First-principles data

Ru(acac)2 → Ru(acac) + acac (all species adsorbed on Ru(10-11)), acac: acetylacetonate | harmonic transition-state theory on rev-vdW-DF2 (remark: this method missed its lab check on barriers; close to its periodic image, so may depend on the cell's size; no saddle, and the path may rise further) | log10 of the backward rate constant in site⁻¹ s⁻¹ at 300 °C and unit coverages: -1.8
elemental silicon-I, I_Si center | DD-RSH-CAM | maximum stable charge state, q_max: 2 e | lowest stable net charge: 0.00 e
aqueous cleavage of the Ge-F bond of [GeF5-F]²⁻ by acid hydrolysis with H3O⁺, 3 further explicit waters, etchant at 1 mol/L, dissociative path | PBE0-D3(BJ)/SMD//B3LYP-D4 (remark: this method missed its lab check; the change with temperature is unreliable) | log10 of the Eyring rate constant per bond (s⁻¹) at 80 °C and 1 M etchant: 2.8 | log10 of the Eyring rate constant per bond (s⁻¹) at 160 °C and 1 M etchant: 3.0
the gas-phase dissociative ionization e⁻ + AlMe2(StBu) → AlMe(StBu)⁺ + CH3 + 2 e⁻ | r²SCAN-D4//ωB97X-D3(BJ) (remark: not checked against measurements) | 0 K thermochemical limit for the reaction: 9.26 eV
InGaZnO4 in the amorphous state, O atom (neighbours Ga at 1.84 Å (which has 4 O), Ga at 1.85 Å (4 O), In at 2.21 Å (6 O)), defect-free, quenched sample 8, 1 eV broadening, energy scale calibrated to ZnO's measured peak | r²SCAN with a full core hole (remark: not checked against measurements; a learned potential made the glass) | absolute height of the 1st of 2 peaks in the oxygen K-edge absorption spectrum: 1.19 Mb | O K-edge XAS peak cross-section (peak 2 of 2): 0.33 Mb
single Li atom on freestanding 1H-MoS2 monolayer with an S divacancy formed by removing the top and bottom S atoms of one column | RPBE on r²SCAN+rVV10 geometries (remark: the same calculation in r2SCAN+rVV10 missed its lab check; the path crosses beside the opening) | transition-state energy for penetration relative to the free atom: 2.34 eV | energy change from an adatom on the pristine sheet to the transition state for crossing the sheet: 3.75 eV
Ru5 cluster adsorbed on clean alpha-Al2O3(0001), lowest flat-lying form | r²SCAN+rVV10 (remark: the flat form isn't level) | minimum Ru-Ru interatomic distance in the cluster: 2.30 Å | shortest interatomic distance to O in the surface: 2.03 Å | cluster net charge from Bader analysis: -0.21 e | μ_spin(cluster), Hirshfeld: 4.0 Bohr magnetons | cluster/support interaction energy with the isolated cluster kept at its adsorbed geometry (positive for attraction): 7.00 eV
Si0.5Ge0.5(100) 2×1 with a single F bonded to each dimer atom, etch step (*Ge)2(*SiF)GeF + F(g) → (*Ge)2GeF2 + *SiF• (F• breaking the Ge-Si dimer bond, from the Ge side), 1.22 nm² cell | r²SCAN+rVV10 (remark: not checked against measurements; one random arrangement of the alloy) | reaction energy from the separated reactants to the product: -3.27 eV